DFT results

* VSi2, (0001)-cut slab, approximately 8 Å thick: r2SCAN (remark: doubtful) work function φ 4.08 eV
* Ag2CoSn (P4/nmm), (100) surface, 4.1 Å film: optB88-vdW work function φ 4.52 eV
* Ba2ScCAs (P-6m2), (11-20) surface, 4.2-Å-thick slab: PBE (remark: doubtful) work function φ 2.12 eV
* MgSn, (100)-cut slab, ~11 Å thick, indexed on the ordered crystal's axes, outermost Mg replaced by Cd: PBEsol+D3(BJ) work function φ 4.15 eV
* LaGa2, (11-20) film, about 8 Å thick: PBEsol work function φ 3.81 eV
* fcc Co, (001) surface, 12.1-Å-thick slab: rev-vdW-DF2 work function φ 4.96 eV [measured: Co (fcc, Fm-3m): work function = 5 eV]
* AlCu (Pmmn), (001) surface, 5.2-Å-thick slab: r2SCAN work function φ 3.82 eV
* tetragonal YBa2Cu3O6 (P4/mmm), (101) surface, 3.7 Å film: PBE work function φ 4.00 eV
* TaNb3C4 (R-3m), (11-20) surface, 7.9 Å film: PBEsol work function φ 3.93 eV
* SrZrTe6 (Amm2), two-dimensional crystal, 2-layer: PBE (remark: doubtful) work function φ 3.58 eV
* Hf2ZrC3 (Immm), (001) surface, 14.6-Å-thick slab: r2SCAN work function φ 3.62 eV
* NbAsP (C2/m), (100) surface, 4.0-Å-thick slab: LDA work function φ 4.52 eV
* Ru3Ga (P6_3/mmc), (0001) surface, 6.5-Å-thick slab: LDA work function φ 5.12 eV
* LuAl3 (P6_3/mmc), (0001) surface, 4.6-Å-thick slab: r2SCAN work function φ 3.57 eV
* hexagonal Pd2As, (10-10) surface, 5.8-Å-thick slab: r2SCAN work function φ 4.70 eV
* ZrLi (P4/nmm), (100) surface, 6.0 Å film: PBEsol work function φ 3.13 eV
* B2 IrAl (Pm-3m), (110) surface, 12.7-Å-thick slab: PBE work function φ 5.00 eV
* AgIn (C2/m), (100) surface, 7.2-Å-thick slab: optB88-vdW (remark: doubtful: the k-mesh, or the interpolation on it, may be too coarse) work function φ 4.38 eV
* ordered Nb0.5Ta0.5Mo (Fm-3m), (110) surface, 9.0-Å-thick slab: PBEsol work function φ 4.59 eV
* BaSi (Cmcm), (100) surface, 12.3-Å-thick slab: r2SCAN work function φ 3.06 eV
* FeTe2, (010)-cut slab, thickness of about 9 Å, with substitution of the outermost Te by S: r2SCAN+rVV10 (remark: doubtful) work function φ 5.12 eV
* AuGaAl (P4mm), (110) surface, 12.9 Å film: optB88-vdW work function φ 4.77 eV
* trigonal Te, (0001) surface, 15.9-Å-thick slab: PBE work function φ 4.66 eV [measured: Te (A8, P3121): work function = 4.73 eV (thermionic)]
* NiAs-type PtSb (P6_3/mmc), (10-10) surface, 7.3-Å-thick slab: vdW-DF-C09 work function φ 4.68 eV